Calculated properties

* Ti2VC3(001) surface (space group Immm, #71), film 4.5 angstroms in thickness: PBEsol surface energy γ 3.82 J/m2
* InAlPAs(11-20) surface (space group R3m, #160), film 4.1 angstroms in thickness: PBEsol+D3 (remark: doubtful: it includes the strain energy of another functional's geometry) surface energy γ 0.72 J/m2